First-principles data

GaCl3 (R-3), at 3 GPa
functional: HSE06+D3(BJ)
calculated band gap: 5.27 eV

K3ClBr2 (P-3m1), at 1.5 GPa
functional: DD-RSH-CAM
calculated band gap: 8.11 eV

Ca5MgSe6 (Cm)
functional: rMS-RPBEl
calculated band gap: 3.66 eV

VNb (Fd-3m)
functional: LDA
calculated band gap: 0.00 eV

Na2LiRhCl6 (R3)
functional: DD-r2SCANH
calculated band gap: 5.57 eV

MnPd2Pt (P4/mmm)
functional: r2SCAN+SOC
calculated band gap: 0.00 eV

VCr3B2 (Fmm2)
functional: LAK
calculated band gap: 0.00 eV

RuGe2 (C2/m), +1% uniaxial strain along [100]
functional: HSE06
remark: doubtful
calculated band gap: 0.31 eV